1. Bi3CuO6 (#10): MGGAC (remark: doubtful) hole mass (harmonic mean over directions) 1.750 m_e
2. C6H10O6 (#5), P = 2 GPa: HSE06+D3 (remark: doubtful) hole mass (harmonic mean over directions) 2.432 m_e
3. Ge2H4O2SSe (#7), P = 4 GPa: r²SCAN+D3(BJ) hole mass (harmonic mean over directions) 1.047 m_e
4. SnSr2 (#62): WC (remark: doubtful: the gap is so narrow that the bands may be inverted) hole mass (harmonic mean over directions) 0.208 m_e
5. Cl4Cu4I2KRb (#6), +4.5% biaxial (100) strain at constant perpendicular cell length: DFT (PBEsol) (remark: doubtful) hole mass (harmonic mean over directions) 5.790 m_e
6. LiO4Re (#110): MVS (remark: doubtful) hole mass (harmonic mean over directions) 6.921 m_e
7. H6Rb2Si (#225), -3% biaxial (111) strain at constant perpendicular cell length: hybrid DFT (HSE06) (remark: doubtful: two programs disagree under PBEsol) hole mass (harmonic mean over directions) 1.333 m_e
8. Bi2OS2 (#129), biaxially strained by -1.5% in the (001) plane: DFT (LDA) hole mass (harmonic mean over directions) 0.172 m_e
9. Mo2O8Zr (#164): rev-vdW-DF2 (remark: doubtful) hole mass (harmonic mean over directions) 3.222 m_e
10. GaLi3N2 (#206), biaxially strained by -3% in the (110) plane: r²SCAN+D3(BJ) hole mass (harmonic mean over directions) 0.746 m_e
11. Ba2F12HfZr (#21): DFT (r2SCAN) (remark: doubtful) hole mass (harmonic mean over directions) 1.880 m_e
12. pyrite-type N2Pt, biaxially strained by -0.5% in the (111) plane: DFT (LDA) hole mass (harmonic mean over directions) 0.278 m_e, energy relative to the unstrained cell 0.882 meV/atom, mean in-plane stress, positive in tension -2.871 GPa
13. As2Ba3OZn (#123), P = 0.5 GPa: DFT (PBEsol) (remark: doubtful: the gap is so narrow that the bands may be inverted) hole mass (harmonic mean over directions) 0.233 m_e
14. F6MnTi (#2): HSE12s (remark: doubtful) hole mass (harmonic mean over directions) 1.659 m_e
15. Na2Sb2Th (#164): DFT (PBEsol) (remark: doubtful) hole mass (harmonic mean over directions) 0.373 m_e
16. C2H6Hg (#14), [001], [010] shear strain component = +2.25%: HLE17 (remark: doubtful) hole mass (harmonic mean over directions) 3.195 m_e